{"compound": "TaNb₂VN₄", "space_group": "Pmm2, No. 25", "method": "DFT-r2SCAN", "distance from Ta to its farthest first-shell neighbor [Å]": 2.182}
{"compound": "Ta₃SBr₇", "space_group": "Cm, No. 8", "system": "uniaxially strained by +1.5% along [010]", "method": "r2SCAN+D3(BJ)", "distance from Ta to its farthest first-shell neighbor [Å]": 2.867, "average strain perpendicular to the loading direction [%]": -0.352}
{"compound": "TaPtSe₃Te", "space_group": "Cm, No. 8", "system": "(100) in-plane biaxial strain of -2%", "method": "r2SCAN+D3(BJ)", "distance from Ta to its farthest first-shell neighbor [Å]": 3.003, "perpendicular strain ε⊥ along the (100) normal [%]": 2.099}
{"compound": "C₄H₁₂Br₆O₄Ta₂", "space_group": "P1̄, No. 2", "method": "HSE06+D3", "distance from Ta to its farthest first-shell neighbor [Å]": 1.812}
{"compound": "TaPtTe5", "space_group": "Cmcm", "system": "-1.5% biaxial strain in the (010) plane", "method": "r2SCAN+D3(BJ)", "distance from Ta to its farthest first-shell neighbor [Å]": 2.933, "perpendicular strain ε⊥ along the (010) normal [%]": 0.868}
{"compound": "Ta₃Ru₃Pd₂", "space_group": "Pmmm, No. 47", "method": "DFT-r2SCAN", "distance from Ta to its farthest first-shell neighbor [Å]": 2.966}
{"compound": "HfZrTa₂NbC₅", "space_group": "Imm2, No. 44", "method": "DFT-r2SCAN", "distance from Ta to its farthest first-shell neighbor [Å]": 2.272}
{"compound": "Ta5Al", "space_group": "Cmmm", "system": "+1.5% uniaxial strain along [010]", "method": "DFT-r2SCAN", "distance from Ta to its farthest first-shell neighbor [Å]": 3.420, "average strain perpendicular to the loading direction [%]": -0.511}
{"compound": "TiTaRe₃", "space_group": "Fmm2, No. 42", "system": "at 10 GPa", "method": "DFT-r2SCAN", "distance from Ta to its farthest first-shell neighbor [Å]": 2.717, "relative volume change [%]": -3.156}
{"compound": "TiTa3B4", "space_group": "Pmm2", "method": "DFT-r2SCAN", "distance from Ta to its farthest first-shell neighbor [Å]": 2.593}
{"compound": "Ta₃Pd", "space_group": "Cmmm, No. 65", "method": "DFT-r2SCAN", "distance from Ta to its farthest first-shell neighbor [Å]": 3.474}
{"compound": "TaTiRu₂", "space_group": "Pmma, No. 51", "system": "(010) in-plane biaxial strain of +1.5%", "method": "DFT-r2SCAN", "distance from Ta to its farthest first-shell neighbor [Å]": 3.261, "perpendicular strain ε⊥ along the (010) normal [%]": -1.168}
{"compound": "Ta₃NbRu₃Co", "space_group": "Amm2, No. 38", "method": "DFT-r2SCAN", "distance from Ta to its farthest first-shell neighbor [Å]": 3.188}
{"compound": "TaVIr₁₀", "space_group": "Imm2, No. 44", "system": "(001) in-plane biaxial strain of +3.6%", "method": "DFT-r2SCAN", "distance from Ta to its farthest first-shell neighbor [Å]": 2.915, "perpendicular strain ε⊥ along the (001) normal [%]": -2.619}
{"compound": "Hf₃TaS₂Te₅Se", "space_group": "Pm, No. 6", "system": "(010) in-plane biaxial strain of -3%", "method": "r2SCAN+D3(BJ)", "distance from Ta to its farthest first-shell neighbor [Å]": 2.815, "perpendicular strain ε⊥ along the (010) normal [%]": 1.014}
{"compound": "ordered Ta₀.₅Nb₀.₅O₂", "space_group": "Pmn2₁, No. 31", "method": "DFT-r2SCAN", "distance from Ta to its farthest first-shell neighbor [Å]": 2.067}